First-principles data

With HSE06, we obtain for calcium molybdenum oxide (CaMoO3) (Pnma, No. 62) a magnetization M of 0.00 μ_B/atom.
With r2SCAN+rVV10, we obtain for CBi2 (P-3m1) a magnetization M of 0.00 μ_B/atom.
With r²SCAN, we obtain for In2RuO5 (C2/m) a magnetization M of 0.00 μ_B/atom.
Calculations on AcCoNi4 (Cmmm) with r²SCAN yield a magnetization M of 0.54 μ_B/atom.
Calculations on LiTaSi2N4 (P6_3/mmc, No. 194) with r²SCAN yield a magnetization M of 0.00 μ_B/atom.
Calculations on iron beryllium silicide (FeBeSi) (Fdd2, No. 43) with r²SCAN yield a magnetization M of 0.00 μ_B/atom.
With r²SCAN, we obtain for lithium oxide (Li7O3) (P2/m, No. 10) a magnetization M of 0.00 μ_B/atom.
With rev-vdW-DF2, we obtain for Sb5B24O2N22Br6F (P1, No. 1) a magnetization M of 0.00 μ_B/atom.
Calculations on ZnAl2SiN4 (Imma, No. 74) with r²SCAN yield a magnetization M of 0.00 μ_B/atom.
Calculations on calcium niobium oxide (Ca3NbO5) (P2_1/c, No. 14) with HSE06 yield a magnetization M of 0.00 μ_B/atom.
With r²SCAN, we obtain for titanium germanide (Ti7Ge) (P222, No. 16) a magnetization M of 0.00 μ_B/atom.
Calculations on iron gallium telluride (Fe2Ga2Te5) (P2, No. 3) with r2SCAN+rVV10 yield a magnetization M of 0.00 μ_B/atom.